Si(111) capped by a monolayer of H, one on each topmost Si, etch step (*Si)3SiH + Cl2(g) → (*Si)3SiCl + HCl(g) (Cl2 replacing H), lateral cell area of 1.15 nm² by HSE06-D3(BJ)//r2SCAN+rVV10 with a ωB97M-V cluster correction (remark: r2SCAN+rVV10 missed its lab check on barriers; a lower path may exist) → activation energy E$_a$, referenced to the adsorbed state 0.78 eV, transition state energy with respect to the separated reactants 0.63 eV, reverse reaction barrier with the products still adsorbed 3.57 eV, effective activation energy E$_a$,eff (largest uphill climb from any state to a later one, desorption included) 0.78 eV
densified vitreous SiO$_2$, reaction Si-O + H2O → Si-OH + H-O of one molecule with one Si-O bond, via the lowest-energy TS located among the bonds studied by PBE0-D3(BJ) on r2SCAN+rVV10 geometries (remark: barely checked against measurements; the glass is a bond-switching model; probably about 0.2 eV too low, to judge by coupled cluster on molecules) → activation energy E$_a$ from the lowest-energy pre-reaction state at the bond 0.52 eV
otherwise H-covered Si(001)-2×1, reaction C2H4(g) → C2H4* (addition to dangling bonds; one C atom bonds to each site) at the two atoms of one dimer (bare Ge and bare Ge), 2.36 nm² cell by ωB97M-V//r2SCAN+rVV10 (remark: r2SCAN+rVV10 missed its lab check on barriers) → E$_a$ (relative to the adsorbed state) 0.53 eV, E$_{TS}$ relative to separated reactants -0.19 eV, E$_a$,rev 1.42 eV
fluorine-terminated (110) face of rutile TiO$_2$ with 5.2 bridging and 5.2 singly coordinated F per nm², etch step *TiF2 + *O + HF(g) + HF(g) → *TiF2-F + *O-H + HF(g) (HF splitting its H-F bond over TiF2 and O, with a second HF as the proton's relay), site with one Ti initially coordinated to four O (1.86, 1.90, 1.90, 2.02 Å) and two F (1.97, 1.97 Å), 1.15 nm² surface cell by r2SCAN+rVV10 (remark: not checked against measurements; sensitive to the slab's thickness; the surface is metastable, as it has a lower form) → activation energy E$_a$, referenced to the adsorbed state 1.05 eV, transition state energy with respect to the separated reactants 0.36 eV, reverse reaction barrier with the products still adsorbed 0.35 eV